Relaxed structures from a DFT study of La on Hf's site next to N on O's site in HfZrO4 (Pc); polar orthorhombic phase, Hf and Zr in alternate (001) planes, at a 4-fold site of O

They can include metastable forms, forms that only their symmetry keeps from distorting, and reference structures, such as a clean host or a free molecule. Many lattices were held, and may come from another functional. Learned potentials proposed many of the starting structures, and made any amorphous part.

A supercell with the defect (15 Hf, 1 La, 1 N, 63 O and 16 Zr atoms), relaxed in r2SCAN:
96
Lattice="10.5309 0 -0.0159 -0.0154 5.0511 10.1562 5.2654 -10.1022 -0.008" pbc="T T T"
Hf 10.713 -8.969 0
Hf 5.445 -8.917 0.005
Hf 8.1 -6.212 -0.003
Hf 13.363 -6.205 -0.01
Hf 10.716 -3.841 0.021
Hf 2.83 -1.152 0.032
Hf 8.073 -1.173 0.008
O 6.699 -5.221 1.229
O 4.046 -4.831 1.246
O 1.405 -0.174 1.238
O 6.683 -0.184 1.248
O 9.313 0.205 1.236
O 11.945 -5.251 1.282
O 9.327 -4.859 1.278
O 4.055 0.194 1.271
O 13.838 -7.219 1.738
O 5.944 -7.924 1.788
O 11.209 -7.946 1.791
O 8.579 -7.211 1.816
O 5.941 -2.882 1.803
O 8.555 -2.167 1.801
O 11.182 -2.897 1.864
O 3.301 -2.127 1.862
Zr 5.093 -6.208 2.499
Zr 10.368 -6.239 2.526
Zr 7.744 -3.886 2.515
Zr 12.984 -3.851 2.519
Zr 5.081 -1.191 2.542
Zr 10.36 -1.177 2.537
Zr 7.718 1.207 2.506
Zr 2.45 1.189 2.57
O 8.984 0.081 3.726
O 6.47 -5.243 3.79
O 11.761 -5.249 3.803
O 9.116 -4.877 3.8
O 3.842 -4.766 3.804
O 1.293 -0.307 3.787
O 6.434 -0.179 3.785
O 3.862 0.222 3.834
O 14.973 -7.099 4.189
O 7.219 -7.861 4.315
O 9.735 -2.243 4.323
O 9.836 -7.197 4.393
O 7.14 -2.945 4.352
O 12.437 -2.889 4.405
O 4.555 -2.164 4.392
O 7.168 2.17 4.351
Hf 7.931 -1.202 4.926
Hf 8.063 -6.21 5.05
Hf 13.315 -6.209 5.011
Hf 10.685 -3.874 5.029
Hf 5.397 -3.91 5.053
Hf 2.797 -1.161 5.078
Hf 5.411 1.184 5.077
La 10.537 1.169 5.226
O 6.635 -5.275 6.333
O 11.919 -5.292 6.334
O 14.539 -4.915 6.315
O 9.252 -4.756 6.343
O 6.605 -0.202 6.286
O 4.048 0.202 6.355
N 9.135 -0.448 6.517
O 12.064 -0.256 6.485
O 8.712 2.676 6.74
O 6.011 -2.887 6.863
O 11.188 -2.945 6.863
O 3.36 -2.219 6.885
O 5.962 2.159 6.923
O 3.337 2.926 6.887
O 8.582 -1.782 6.988
O 0.766 2.174 7.247
Zr 10.361 -6.216 7.59
Zr 15.608 -6.232 7.639
Zr 7.681 -3.905 7.632
Zr 12.99 -3.897 7.573
Zr 5.089 -1.191 7.591
Zr 7.701 1.098 7.626
Zr 2.54 1.216 7.689
Zr 10.606 -1.286 7.814
O 6.523 -5.216 8.86
O 11.767 -5.241 8.884
O 14.375 -4.854 8.868
O 9.132 -4.844 8.89
O 6.503 -0.213 8.879
O 3.911 0.184 8.906
O 11.829 -0.13 8.987
O 9.178 0.228 8.956
O 12.359 -2.778 9.324
O 7.173 -2.855 9.414
O 4.528 -2.196 9.431
O 7.193 2.18 9.432
O 4.553 2.878 9.44
O 9.794 -2.213 9.516
O 9.824 2.927 9.497
O 1.975 2.175 9.612
Hf 5.45 1.185 10.142

A supercell with the defect (15 Hf, 1 La, 1 N, 63 O and 16 Zr atoms), relaxed in HSE06:
96
Lattice="10.5309 0 -0.0159 -0.0154 5.0511 10.1562 5.2654 -10.1022 -0.008" pbc="T T T"
Hf 10.709 -8.964 0.012
Hf 5.443 -8.91 0.018
Hf 8.102 -6.221 0.004
Hf 13.361 -6.207 -0.003
Hf 5.465 -3.865 -0.007
Hf 10.713 -3.841 0.033
Hf 2.831 -1.164 0.045
Hf 8.074 -1.181 0.018
O 6.713 -5.213 1.235
O 1.423 -0.16 1.243
O 9.332 0.187 1.244
O 11.96 -5.239 1.293
O 9.339 -4.873 1.29
O 4.059 -4.847 1.255
O 6.701 -0.17 1.256
O 4.073 0.176 1.28
O 13.853 -7.24 1.718
O 5.958 -7.909 1.776
O 11.224 -7.928 1.778
O 8.597 -7.231 1.8
O 5.954 -2.868 1.789
O 8.572 -2.187 1.789
O 3.317 -2.147 1.85
O 11.199 -2.88 1.85
Zr 5.09 -6.212 2.51
Zr 10.367 -6.242 2.538
Zr 7.74 -3.887 2.524
Zr 12.984 -3.849 2.534
Zr 10.36 -1.182 2.547
Zr 7.718 1.212 2.514
Zr 5.084 -1.197 2.554
Zr 2.452 1.19 2.577
O 8.977 0.077 3.727
O 6.455 -5.23 3.794
O 11.748 -5.238 3.811
O 9.103 -4.886 3.807
O 3.83 -4.777 3.812
O 1.285 -0.295 3.789
O 6.426 -0.171 3.791
O 3.85 0.211 3.838
O 14.951 -7.114 4.173
O 12.419 -7.921 4.326
O 7.208 -7.845 4.294
O 7.128 -2.927 4.333
O 9.729 -2.249 4.314
O 9.825 -7.209 4.376
O 12.425 -2.877 4.388
O 4.543 -2.174 4.376
Hf 7.929 -1.196 4.933
Hf 13.314 -6.215 5.022
Hf 10.683 -3.867 5.041
Hf 8.062 -6.217 5.059
Hf 5.397 -3.904 5.063
Hf 2.795 -1.164 5.086
Hf 5.409 1.187 5.089
La 10.538 1.17 5.227
O 6.643 -5.264 6.338
O 11.926 -5.279 6.345
O 14.548 -4.927 6.323
O 6.611 -0.19 6.294
O 9.259 -4.76 6.357
O 4.055 0.191 6.363
N 9.136 -0.44 6.522
O 12.069 -0.244 6.492
O 8.719 2.662 6.733
O 6.029 -2.872 6.851
O 11.202 -2.925 6.853
O 3.372 -2.235 6.872
O 5.974 2.175 6.911
O 3.354 2.912 6.874
O 8.604 -1.761 6.971
O 0.786 2.199 7.214
Zr 10.359 -6.217 7.602
Zr 15.602 -6.238 7.646
Zr 7.669 -3.919 7.646
Zr 12.986 -3.893 7.586
Zr 5.086 -1.195 7.599
Zr 7.698 1.098 7.635
Zr 2.533 1.22 7.697
Zr 10.603 -1.28 7.814
O 6.502 -5.205 8.862
O 11.748 -5.228 8.891
O 9.113 -4.862 8.899
O 14.356 -4.87 8.872
O 6.493 -0.203 8.88
O 3.899 0.174 8.909
O 11.816 -0.122 8.991
O 9.166 0.218 8.966
O 12.353 -2.767 9.311
O 7.165 -2.847 9.398
O 4.521 -2.207 9.414
O 7.184 2.188 9.42
O 4.545 2.863 9.425
O 9.786 -2.227 9.492
O 9.814 2.909 9.478
O 1.962 2.186 9.59

A supercell with the defect (15 Hf, 1 La, 1 N, 63 O and 16 Zr atoms), relaxed in PBEsol:
96
Lattice="10.5309 0 -0.0159 -0.0154 5.0511 10.1562 5.2654 -10.1022 -0.008" pbc="T T T"
Hf 10.713 -8.971 0.002
Hf 5.445 -8.917 0.004
Hf 8.099 -6.212 -0.006
Hf 13.365 -6.205 -0.011
Hf 10.714 -3.841 0.023
Hf 2.832 -1.154 0.034
Hf 8.075 -1.173 0.007
O 6.699 -5.221 1.237
O 1.406 -0.174 1.248
O 9.314 0.203 1.244
O 11.944 -5.252 1.289
O 9.326 -4.861 1.284
O 4.046 -4.833 1.255
O 6.685 -0.183 1.257
O 4.056 0.192 1.281
O 13.843 -7.225 1.734
O 5.949 -7.919 1.78
O 11.214 -7.942 1.788
O 8.582 -7.217 1.813
O 5.947 -2.877 1.799
O 8.562 -2.173 1.796
O 11.186 -2.893 1.861
O 3.305 -2.134 1.859
Zr 5.089 -6.21 2.501
Zr 10.364 -6.24 2.524
Zr 7.741 -3.886 2.516
Zr 12.979 -3.856 2.52
Zr 5.077 -1.191 2.542
Zr 10.357 -1.174 2.538
Zr 7.717 1.206 2.508
Zr 2.443 1.188 2.572
O 8.985 0.083 3.729
O 11.758 -5.252 3.806
O 6.466 -5.244 3.795
O 9.113 -4.878 3.803
O 3.839 -4.771 3.808
O 1.285 -0.304 3.796
O 6.431 -0.179 3.789
O 3.857 0.221 3.838
O 14.975 -7.108 4.188
O 7.21 -7.866 4.311
O 12.432 -7.934 4.337
O 7.14 -2.946 4.344
O 9.733 -2.242 4.319
O 9.832 -7.199 4.384
O 12.435 -2.89 4.396
O 4.552 -2.164 4.384
Hf 7.931 -1.2 4.926
Hf 8.06 -6.214 5.049
Hf 13.319 -6.211 5.01
Hf 10.684 -3.876 5.026
Hf 5.398 -3.908 5.053
Hf 2.796 -1.161 5.078
Hf 5.411 1.185 5.078
La 10.534 1.16 5.237
O 6.634 -5.273 6.341
O 11.919 -5.29 6.34
O 14.539 -4.915 6.321
O 6.609 -0.199 6.295
O 9.253 -4.757 6.353
O 4.05 0.201 6.364
N 9.141 -0.444 6.519
O 12.066 -0.25 6.494
O 8.717 2.672 6.737
O 6.022 -2.878 6.855
O 11.194 -2.938 6.853
O 3.367 -2.223 6.881
O 5.969 2.165 6.918
O 3.345 2.922 6.881
O 8.593 -1.758 6.995
O 0.778 2.187 7.231
Zr 10.36 -6.214 7.59
Zr 15.602 -6.232 7.636
Zr 7.673 -3.914 7.634
Zr 12.986 -3.897 7.57
Zr 5.088 -1.188 7.591
Zr 7.699 1.1 7.623
Zr 2.538 1.217 7.69
Zr 10.611 -1.289 7.819
O 6.521 -5.218 8.864
O 11.766 -5.239 8.888
O 14.372 -4.853 8.871
O 9.131 -4.844 8.896
O 6.5 -0.212 8.883
O 3.909 0.184 8.911
O 11.827 -0.125 8.992
O 9.175 0.226 8.957
O 12.353 -2.773 9.311
O 7.171 -2.857 9.405
O 4.526 -2.196 9.424
O 7.195 2.178 9.426
O 4.554 2.879 9.433
O 9.794 -2.214 9.515
O 9.823 2.926 9.485
O 1.973 2.174 9.605
Hf 5.452 1.185 10.142

A supercell with the defect (15 Hf, 1 La, 1 N, 63 O and 16 Zr atoms), relaxed in RPBE:
96
Lattice="10.5309 0 -0.0159 -0.0154 5.0511 10.1562 5.2654 -10.1022 -0.008" pbc="T T T"
Hf 10.715 -8.97 -0.011
Hf 5.448 -8.92 -0.007
Hf 13.368 -6.21 -0.014
Hf 10.719 -3.841 0.007
Hf 8.073 -1.172 -0.001
Hf 2.831 -1.15 0.021
O 6.684 -5.234 1.226
O 4.033 -4.819 1.243
O 1.389 -0.188 1.238
O 6.664 -0.199 1.244
O 9.295 0.223 1.232
O 11.929 -5.264 1.273
O 9.312 -4.845 1.267
O 4.037 0.21 1.267
O 11.196 -7.959 1.815
O 5.933 -7.935 1.803
O 8.564 -7.199 1.834
O 13.826 -7.203 1.771
O 5.931 -2.894 1.824
O 8.54 -2.152 1.825
O 11.169 -2.908 1.879
O 3.287 -2.115 1.881
Zr 5.092 -6.206 2.493
Zr 10.362 -6.235 2.51
Zr 7.74 -3.89 2.505
Zr 12.98 -3.856 2.503
Zr 5.076 -1.186 2.528
Zr 10.358 -1.169 2.525
Zr 7.715 1.2 2.495
Zr 2.443 1.186 2.564
O 8.999 0.098 3.721
O 6.484 -5.259 3.781
O 11.77 -5.263 3.788
O 9.126 -4.865 3.786
O 3.85 -4.754 3.789
O 1.291 -0.312 3.783
O 6.442 -0.189 3.77
O 3.869 0.233 3.822
O 15.016 -7.075 4.223
O 7.231 -7.893 4.34
O 9.757 -2.222 4.335
O 9.854 -7.176 4.407
O 7.167 -2.974 4.376
O 12.454 -2.908 4.417
O 4.576 -2.145 4.406
O 7.195 2.146 4.368
Hf 7.936 -1.205 4.912
Hf 8.06 -6.212 5.038
Hf 13.318 -6.208 5
Hf 5.397 -3.912 5.045
Hf 10.685 -3.878 5.017
Hf 2.796 -1.16 5.066
Hf 5.412 1.184 5.066
La 10.533 1.165 5.223
O 6.617 -5.295 6.332
O 11.907 -5.304 6.327
O 14.525 -4.901 6.313
O 9.236 -4.747 6.335
O 6.592 -0.215 6.28
O 4.033 0.216 6.349
N 9.123 -0.432 6.512
O 12.045 -0.263 6.471
O 8.702 2.688 6.758
O 11.174 -2.958 6.883
O 5.999 -2.898 6.881
O 3.347 -2.205 6.907
O 5.951 2.149 6.941
O 3.32 2.937 6.908
O 8.574 -1.768 7.003
O 11.272 2.148 7.254
Zr 10.357 -6.213 7.579
Zr 15.603 -6.233 7.628
Zr 7.675 -3.913 7.617
Zr 12.987 -3.901 7.563
Zr 5.085 -1.184 7.579
Zr 7.699 1.096 7.612
Zr 2.534 1.209 7.675
Zr 10.6 -1.277 7.794
O 11.779 -5.26 8.871
O 6.537 -5.236 8.852
O 9.145 -4.825 8.877
O 14.388 -4.841 8.857
O 6.51 -0.228 8.87
O 3.92 0.198 8.895
O 9.187 0.243 8.937
O 11.841 -0.147 8.974
O 7.194 -2.876 9.421
O 12.39 -2.814 9.354
O 4.549 -2.176 9.446
O 7.215 2.158 9.445
O 9.82 -2.187 9.532
O 4.575 2.905 9.458
O 9.844 2.952 9.517
O 1.999 2.152 9.625
Hf 8.084 -1.157 10.139
Hf 5.45 1.186 10.133
